PBEsol on HSE06 geometries predicts that gallium on the aluminum site neighboring zinc on the aluminum site (Ga$_{\mathrm{Al}}$–Zn$_{\mathrm{Al}}$) in aluminum nitride (AlN) (charge +1, spin 1, about Cs symmetry, nucleus: N with 2 Al at 1.90 Å, 1 Ga at 1.98 Å and 1 Zn at 2.11 Å, 3.25 Å from the atom with the most spin) has an isotropic ¹⁴N hyperfine coupling a of 5.33 MHz, an axial ¹⁴N hyperfine coupling b (A∥ = a + 2b) of 8.44 MHz, a quadrupole coupling eQVzz/h of ¹⁴N of 3.11 MHz and a net spin on the atom (in its Voronoi cell) of 0.400 electrons.

DD-PBE0 on HSE06 geometries gives interstitial hydrogen neighboring interstitial hydrogen (H$_{\mathrm{i}}$–H$_{\mathrm{i}}$) in boron nitride (BN) (space group F$\bar{4}$3m) (charge +1, spin 1/2, about C3v symmetry, nucleus: N with 4 B at 1.51 to 1.58 Å, 2.01 Å from the atom with the most spin, mean of 3 alike) (remark: this charge is never the stable one) an isotropic ¹⁴N hyperfine coupling a of 5.75 MHz, an axial ¹⁴N hyperfine coupling b (A∥ = a + 2b) of 2.72 MHz, a quadrupole coupling eQVzz/h of ¹⁴N of 0.77 MHz and a net spin on the atom (in its Voronoi cell) of 0.036 electrons.

DD-PBE0 on HSE06 geometries predicts that rhenium on the gallium site (Re$_{\mathrm{Ga}}$) in gallium(III) nitride (GaN) (charge +3, spin 1/2, about Cs symmetry, nucleus: N with 1 Re at 1.88 Å and 3 Ga at 2.08 to 2.09 Å, 1.88 Å from the atom with the most spin) has an isotropic ¹⁴N hyperfine coupling a of -0.98 MHz, an axial ¹⁴N hyperfine coupling b (A∥ = a + 2b) of 4.05 MHz, a quadrupole coupling eQVzz/h of ¹⁴N of -0.76 MHz and a net spin on the atom (in its Voronoi cell) of 0.066 electrons.

PBEsol on HSE06 geometries predicts that carbon on the silicon site neighboring germanium on the silicon site (C$_{\mathrm{Si}}$–Ge$_{\mathrm{Si}}$) in beta-silicon nitride (charge +1, spin 1/2, about C1 symmetry, nucleus: N with 2 Si at 1.72 to 1.73 Å, with the most spin) has an isotropic ¹⁴N hyperfine coupling a of 17.2 MHz, an axial ¹⁴N hyperfine coupling b (A∥ = a + 2b) of 30.9 MHz, a quadrupole coupling eQVzz/h of ¹⁴N of 4.06 MHz and a net spin on the atom (in its Voronoi cell) of 0.651 electrons.